Simulation summary

r2SCAN gives Ti4CO (R-3m) a volumetric mass density of 4.75 g cm⁻³, a formation energy ΔEcp relative to the most competing phases of 136 meV atom⁻¹, a cohesive energy of 6.12 eV per atom and a D(EF) of 0.57 per eV per atom.

r2SCAN predicts that hexagonal AlGaV₄N₂ (No. 187) (spin-paired calculation) has a volumetric mass density of 5.93 g cm⁻³, a cohesive energy of 5.21 eV per atom and a D(EF) of 0.657 per eV per atom.

r2SCAN predicts that orthorhombic Nb₃Sc₂Ge₃ (No. 38) has a volumetric mass density of 6.77 g cm⁻³, a formation energy ΔEcp relative to the most competing phases of 17 meV atom⁻¹, a cohesive energy of 5.58 eV per atom and a D(EF) of 0.45 per eV per atom.

r2SCAN predicts that orthorhombic YLi₅S₄ (No. 71) has a volumetric mass density of 2.26 g cm⁻³, a formation energy ΔEcp relative to the most competing phases of 44 meV atom⁻¹ and a cohesive energy of 4.09 eV per atom.